Simulation summary

amorphous In-Zn-O with In:Zn = 1:1, Zn atom (bonded to 4 O; 3.74 Å from the defect) at an O vacancy (charge +2; the missing O was bonded to 1 In and 2 Zn; nearest metals Zn at 2.0 Å, In at 2.1 Å, Zn at 2.4 Å, Zn at 3.4 Å and Zn at 3.4 Å); HSE06 on r2SCAN geometries (remark: such values missed their lab check; a learned potential made the glass; includes a lasting rearrangement of the glass); quadrupole coupling C_Q of ⁶⁷Zn 24.4 MHz
amorphous Ga-Zn-O with Ga:Zn = 1:1, Zn atom (bonded to 4 O; 3.24 Å from the defect) at an O vacancy holding one H (charge -1; as H on metal; the missing O was bonded to 2 Ga and 2 Zn; nearest metals Ga at 1.7 Å, Zn at 2.1 Å, Ga at 2.3 Å, Zn at 2.4 Å and Zn at 2.8 Å); LAK on r2SCAN geometries (remark: such values missed their lab check; a learned potential made the glass; it may ionize in a larger cell; metals trap two of the electrons; the sign means little, as η is near 1); quadrupole coupling C_Q of ⁶⁷Zn -11.6 MHz
amorphous In-Ga-Zn oxide (In:Ga:Zn = 1:4:1), Zn atom (bonded to 4 O at 1.92 to 2.08 Å), defect-free, quenched sample 6; HSE06 on r2SCAN geometries (remark: such values missed their lab check; a learned potential made the glass); quadrupole coupling C_Q of ⁶⁷Zn -24.1 MHz
amorphous In-Zn-O with In:Zn = 1:3, Zn atom (bonded to 3 O; 3.98 Å from the defect) at interstitial H (charge -1; as a hydroxyl; nearest metals Zn at 2.3 Å, Zn at 2.5 Å, Zn at 2.7 Å, In at 2.7 Å and In at 2.7 Å); LAK on r2SCAN geometries (remark: such values missed their lab check; a learned potential made the glass; it may ionize in a larger cell; metals trap two of the electrons, and in HSE06 such forms are almost never as stable as charge +1); quadrupole coupling C_Q of ⁶⁷Zn 55.8 MHz
amorphous Ga-Zn-O with Ga:Zn = 1:5, Zn atom (bonded to 4 O; 3.41 Å from the defect) at an O vacancy (charge +2; the missing O was bonded to 1 Ga and 3 Zn; nearest metals Zn at 2.3 Å, Zn at 2.4 Å, Zn at 2.5 Å, Ga at 3.1 Å and Zn at 3.4 Å); DFT (r2SCAN) (remark: such values missed their lab check; a learned potential made the glass; includes a lasting rearrangement of the glass); quadrupole coupling C_Q of ⁶⁷Zn 18.7 MHz; field-gradient asymmetry η 0.43
amorphous 1:3:6 indium-gallium-zinc oxide, Zn atom (bonded to 4 O at 1.94 to 2.04 Å) (the higher in coupling of 2 such), defect-free, quenched sample 6; HSE06 on r2SCAN geometries (remark: such values missed their lab check; a learned potential made the glass); quadrupole coupling C_Q of ⁶⁷Zn 18.2 MHz
amorphous In-Ga-Zn oxide (In:Ga:Zn = 2:1:2), Zn atom (bonded to 4 O; 3.93 Å from the defect) at an O vacancy holding one H (charge -1; as H on metal; the missing O was bonded to 2 In and 2 Zn; nearest metals In at 2.0 Å, Zn at 2.0 Å, In at 2.1 Å, Zn at 2.3 Å and Ga at 3.4 Å); LAK on r2SCAN geometries (remark: such values missed their lab check; a learned potential made the glass; it may ionize in a larger cell; metals trap two of the electrons, and in HSE06 such forms are almost never as stable as charge +1); quadrupole coupling C_Q of ⁶⁷Zn -16.2 MHz
amorphous In-Ga-Zn oxide (In:Ga:Zn = 2:1:3), Zn atom (bonded to 4 O; 3.89 Å from the defect) at an O vacancy (charge +2; the missing O was bonded to 3 In and 1 Zn; nearest metals In at 2.1 Å, In at 2.4 Å, In at 2.7 Å, Zn at 2.8 Å and Zn at 3.4 Å); DFT (r2SCAN) (remark: such values missed their lab check; a learned potential made the glass; includes a lasting rearrangement of the glass); quadrupole coupling C_Q of ⁶⁷Zn 21.9 MHz; field-gradient asymmetry η 0.61
amorphous In-Zn oxide (In:Zn = 1:5), Zn atom (bonded to 4 O; 3.67 Å from the defect) at an O vacancy holding one H (charge +1; as H on metal; the missing O was bonded to 1 In and 3 Zn; nearest metals In at 2.0 Å, Zn at 2.1 Å, Zn at 2.3 Å, Zn at 3.1 Å and Zn at 3.2 Å); LAK on r2SCAN geometries (remark: such values missed their lab check; a learned potential made the glass); quadrupole coupling C_Q of ⁶⁷Zn 15.9 MHz
amorphous Ga-Zn-O with Ga:Zn = 1:2, Zn atom (bonded to 4 O; 3.14 Å from the defect) at an O vacancy (charge 0; the missing O was bonded to 4 Zn; nearest metals Zn at 1.4 Å, Zn at 1.4 Å, Zn at 1.7 Å, Zn at 3.1 Å and Zn at 3.4 Å); LAK on r2SCAN geometries (remark: such values missed their lab check; a learned potential made the glass); quadrupole coupling C_Q of ⁶⁷Zn 33.2 MHz
amorphous Ga-Zn-O with Ga:Zn = 2:1, Zn atom (bonded to 4 O at 1.88 to 2.01 Å), defect-free, quenched sample 7; HSE06 on r2SCAN geometries (remark: such values missed their lab check; a learned potential made the glass); quadrupole coupling C_Q of ⁶⁷Zn -28.7 MHz
low-density a-InGaZnO4 model with ρ = 4.75 g·cm⁻³, Zn atom (bonded to 4 O; 2.86 Å from the defect) at an O vacancy holding two H (charge 0; as two H on metals; the missing O was bonded to 1 In and 3 Zn; nearest metals Zn at 1.8 Å, In at 1.9 Å, Zn at 2.0 Å, Zn at 3.2 Å and Zn at 3.2 Å); LAK on r2SCAN geometries (remark: such values missed their lab check; a learned potential made the glass; includes a lasting rearrangement of the glass; the sign means little, as η is near 1); quadrupole coupling C_Q of ⁶⁷Zn -22.3 MHz
amorphous In-Zn-O with In:Zn = 1:2, Zn atom (bonded to 4 O at 1.92 to 1.98 Å), defect-free, quenched sample 3; DFT (r2SCAN) (remark: such values missed their lab check; a learned potential made the glass); quadrupole coupling C_Q of ⁶⁷Zn 17.6 MHz; field-gradient asymmetry η 0.39
amorphous 3:2:1 indium-gallium-zinc oxide, Zn atom (bonded to 5 O; 3.55 Å from the defect) at interstitial H (charge +1; as a hydroxyl; nearest metals Ga at 2.4 Å, Ga at 2.6 Å, Ga at 2.6 Å, In at 2.6 Å and In at 2.9 Å); HSE06 on r2SCAN geometries (remark: such values missed their lab check; a learned potential made the glass); quadrupole coupling C_Q of ⁶⁷Zn -10.2 MHz
amorphous In-Ga-Zn oxide (In:Ga:Zn = 1:3:2), Zn atom (bonded to 5 O; 3.74 Å from the defect) at interstitial H (charge -1; as a hydroxyl; nearest metals Ga at 2.5 Å, Zn at 2.5 Å, Zn at 2.6 Å, Ga at 2.7 Å and In at 2.9 Å); LAK on r2SCAN geometries (remark: such values missed their lab check; a learned potential made the glass; metals trap two of the electrons, and in HSE06 such forms are almost never as stable as charge +1; includes a lasting rearrangement of the glass); quadrupole coupling C_Q of ⁶⁷Zn -23.8 MHz
amorphous 3:1:2 indium-gallium-zinc oxide, Zn atom (bonded to 4 O; 3.93 Å from the defect) at interstitial H (charge +1; as a hydroxyl; nearest metals In at 2.4 Å, In at 2.4 Å, Ga at 2.4 Å, Zn at 2.6 Å and Zn at 3.2 Å); HSE06 on r2SCAN geometries (remark: such values missed their lab check; a learned potential made the glass); quadrupole coupling C_Q of ⁶⁷Zn -16.5 MHz